Computed values

HfWO4 [Cmmm], (010) surface, 10.4 Å film
functional: LDA
DOS within ~0.2 eV of E$_F$: 0.690 states/eV per atom

MgZnO2 [Cm], Mn substituting for Zn (site 2 of 3), 1 in 6
functional: r²SCAN
total spin moment m$_s$ of the cell: 5 μB
highest spin moment of any atom: 3.949 μB

cadmium oxide (110) [F-43m, cubic], 10.6-Å-thick slab
functional: GGA-PBE
computed energy gap: 0.4 eV
experimental value: bulk CdO (rock-salt, Fm-3m): band gap = 0.8 eV (298 K, indirect)

magnesium zinc cadmium oxide MgZn$_2$Cd$_2$O$_5$ [Cm, monoclinic]
functional: r²SCAN
remark: doubtful: it includes the strain energy of another functional's geometry
E$_{mix}$ (ref. MgZn$_4$O$_5$ and MgCd$_4$O$_5$, both Cm): 9.834 meV/atom

WMoS2Se2 [Pm], sheet, 2 layers
functional: vdW-DF
remark: doubtful
E$_{vac}$ − E$_{VBM}$: 5.8 eV

MgZn$_3$S$_2$Se$_2$ [P3m1, trigonal], neutral interstitial selenium, 32-atom supercell, elemental reference states
functional: PET-OMat-S (machine-learned potential)
ΔE$_f$: 2.0 eV

SrMgSe2 [R-3m], Br substituting for Se, under -1.5% of biaxial strain in the (0001) plane ({111} on the underlying cubic axes), 7.14% Br
functional: GGA-PBEsol
a: 4.063 Å
lattice constant c: 20.54 Å
average distance from the impurity site to the 6 nearest atoms: 3.050 Å
volume change per atom: 0.723 %

boron nitride [P-6m2, hexagonal], nanosheet, N = 3 layers
functional: r2SCAN+rVV10
average nearest-neighbor distance: 1.444 Å
out-of-plane distance between the outermost atoms: 6.546 Å
mean interlayer distance: 3.272 Å